At the HSEsol level, omega-phase Ti (+1.5% [0001] uniaxial strain, lateral dimensions fixed) shows a density of states within about 0.2 eV of the Fermi level of 0.483 states/eV per atom, a mean Fermi velocity of 2.330 10⁵ m/s, an energy relative to the unstrained cell of 3.869 meV/atom and a uniaxial stress, positive in tension of 4.543 GPa. At the HSE06+D3 level, orthorhombic HgI₂ (Cmc2₁) (pressurized to 0.5 GPa) (remark: without LO-TO splitting) shows a highest zone-center phonon frequency of 205 cm⁻¹. When HgI2 (red, P42/nmc) at ambient pressure is measured, the highest zone-centre phonon is 144 cm⁻¹ (single crystal, B1g mode; some weaker modes not observed, Raman).